ωB97M-V//ωB97X-D3(BJ) gives the gas-phase dissociation GeCl3(SMe)⁻ → GeCl3⁻ + SMe (remark: not checked against measurements) a dissociation energy at 0 K of 0.76 eV.

LAK on r2SCAN geometries gives an O atom (bonded to 1 In, 2 Ga and 1 Zn at 1.86 to 2.24 Å) in non-crystalline In–Ga–Zn oxide with [In]:[Ga]:[Zn] = 2:2:1 (sample 1, generated by quenching, no defect introduced) (remark: such values missed their lab check; a learned potential made the glass) a quadrupole coupling C_Q of ¹⁷O of 3.17 MHz.